Simulation summary

Crystal & Space group & System & Theory & Remark & Result \\
\hline
molybdenum (111) substrate carrying an adsorbed layer of atomic chlorine & - & surface cell area 1.2 nm² & rev-vdW-DF2 & the surface itself rearranges & work function (11.6 per nm²) 5.95 eV; mean Bader charge per adsorbate (11.6 per nm²) -0.51 e; work function (12.5 per nm²) 5.97 eV; mean Bader charge per adsorbate (12.5 per nm²) -0.51 e; work function (13.3 per nm²) 6.12 eV; mean Bader charge per adsorbate (13.3 per nm²) -0.50 e \\
NiAl & Pm-3m & free-standing 0.72 nm thick (100) film, 5 atomic layers, both faces Al-terminated, with 6.1 Cl atoms/nm² adsorbed in an ordered layer on the top face & r2SCAN meta-GGA & this method missed its lab check on elements' work functions & work function (mean of the top and bottom faces) 4.70 eV \\
rhodium aluminide (RhAl) & No. 221 & unsupported Ø 0.44 nm nanowire with [111] axial orientation, made, 6 atoms per unit cell, composition Al3Rh3 & RPBE on rescaled r2SCAN geometries & this method missed its lab check on elements' work functions & work function 4.57 eV \\
clean (110) facet of W & - & full inhibitor layer of butylsilane (bound by SiH3(nBu) → SiC4H11* + ½ H2), 4.7 molecules per nm² in a 1.48 nm² surface cell & r2SCAN+rVV10 & a denser layer of further products may form & work function 3.40 eV \\
C6H6 adlayer on Si-terminated Mo3Si(110) & - & surface cell area 2.03 nm² & rev-vdW-DF2 & - & work function (0.5 per nm²) 4.47 eV; mean Bader charge per adsorbate (0.5 per nm²) 0.03 e; work function (1.0 per nm²) 4.33 eV; mean Bader charge per adsorbate (1.0 per nm²) 0.01 e; work function (1.5 per nm²) 4.27 eV; mean Bader charge per adsorbate (1.5 per nm²) 0.00 e \\
clean Al(110) surface after uptake of 13.3 Br atoms/nm² & - & 0.90 nm² surface cell & r2SCAN+rVV10 & a rebuilt layer, which a real surface needn't reach; this method missed its lab check on level shifts & work function 5.56 eV; change in work function from the unmodified surface 1.38 eV \\
CH3C adlayer on Si-terminated Mo5Si3(110) & - & surface cell area 1.01 nm² & rev-vdW-DF2 & at best metastable in rev-vdW-DF2 & work function (9.0 per nm²) 3.74 eV; mean Bader charge per adsorbate (9.0 per nm²) -1.43 e \\
cobalt disilicide (CoSi2) & No. 225 & freestanding 4.91 nm thick membrane with (111) surface orientation, made, 48-atomic-layer slab, Si-terminated on both sides, unrelaxed spacing of 0.77 Å to the subsurface Co layer & PBEsol on rescaled r2SCAN geometries & this method missed its lab check on elements' work functions & work function 5.13 eV \\
initially bare cubic TaN(100), after replacing 7.8 N per nm² by O & - & 0.77 nm² cell & r2SCAN+rVV10 & a rebuilt layer, which a real surface needn't reach; the starting surface has a lower form & work function 5.30 eV; change in work function from the unmodified surface 2.18 eV \\
Ir(111) substrate with a pseudomorphic Au coating & - & 1 monolayer & r2SCAN+rVV10 & - & work function 5.46 eV; shortest distance from the first layer to substrate Ir 2.92 Å; Bader charge per atom of the first layer -0.05 e; magnitude of the top layer's Hirshfeld spin moment per atom 0.00 μB; top layer's d-band centre relative to the Fermi level -4.02 eV \\
Cu & Fm-3m & free-standing 1.86 nm thick (111) film, 9 atomic layers, with 9 F atoms/nm² adsorbed in an ordered layer on the top face & RPBE on rescaled r2SCAN geometries & this method missed its lab check on elements' work functions & work function (mean of the top and bottom faces) 5.53 eV \\
Al(110) substrate with a pseudomorphic Cu coating & - & 3 ML & r2SCAN+rVV10 & two layers have merged into one denser, buckled layer & work function 4.76 eV; shortest distance from the first layer to substrate Al 2.41 Å; magnitude of the top layer's Hirshfeld spin moment per atom 0.00 μB; top layer's d-band centre relative to the Fermi level -2.43 eV \\